Computed values

formula; space group; method; result
monoclinic C8H12MgN2O8; P21/c, No. 14; r2SCAN+rVV10; "single-crystal elastic constant C11 52.4 GPa; single-crystal elastic constant C12 44.8 GPa; single-crystal elastic constant C13 13.9 GPa; single-crystal elastic constant C22 120 GPa; single-crystal elastic constant C23 11.0 GPa; single-crystal elastic constant C33 41.9 GPa"
MoMnIr2; P4/mmm; r2SCAN meta-GGA; "single-crystal elastic constant C11 394 GPa; single-crystal elastic constant C12 175 GPa; single-crystal elastic constant C13 189 GPa; single-crystal elastic constant C33 455 GPa; single-crystal elastic constant C44 197 GPa; single-crystal elastic constant C66 229 GPa"
orthorhombic Sc2HfSe4; Cmmm, No. 65; r2SCAN meta-GGA; "single-crystal elastic constant C11 112 GPa; single-crystal elastic constant C12 26.1 GPa; single-crystal elastic constant C13 52.5 GPa; single-crystal elastic constant C22 163 GPa; single-crystal elastic constant C23 17.2 GPa; single-crystal elastic constant C33 142 GPa"
rhombohedral CoRh2TiO6; R3, No. 146; r2SCAN+U; "single-crystal elastic constant C11 325 GPa; single-crystal elastic constant C12 174 GPa; single-crystal elastic constant C13 185 GPa; single-crystal elastic constant C33 275 GPa; single-crystal elastic constant C44 97.3 GPa; single-crystal elastic constant C14 -17.3 GPa"
triclinic AuV2O6; P-1, No. 2; r2SCAN+U; "single-crystal elastic constant C11 189 GPa; single-crystal elastic constant C12 24.1 GPa; single-crystal elastic constant C13 57.8 GPa; single-crystal elastic constant C22 64.6 GPa; single-crystal elastic constant C23 32.7 GPa; single-crystal elastic constant C33 84.4 GPa"
LiVO2; C2/m; r2SCAN+U; "single-crystal elastic constant C44 58.6 GPa; single-crystal elastic constant C55 58.0 GPa; single-crystal elastic constant C66 97.5 GPa; single-crystal elastic constant C15 18.9 GPa; single-crystal elastic constant C25 -19.4 GPa; single-crystal elastic constant C35 2.0 GPa"
orthorhombic Zr2Co2Zn; Immm, No. 71; r2SCAN meta-GGA; "single-crystal elastic constant C11 197 GPa; single-crystal elastic constant C12 107 GPa; single-crystal elastic constant C13 119 GPa; single-crystal elastic constant C22 240 GPa; single-crystal elastic constant C23 79.6 GPa; single-crystal elastic constant C33 221 GPa"
monoclinic Zr2OS3; C2/m, No. 12; r2SCAN meta-GGA; "single-crystal elastic constant C44 13.7 GPa; single-crystal elastic constant C55 37.5 GPa; single-crystal elastic constant C66 52.8 GPa; single-crystal elastic constant C15 9.1 GPa; single-crystal elastic constant C25 -3.9 GPa; single-crystal elastic constant C35 21.3 GPa"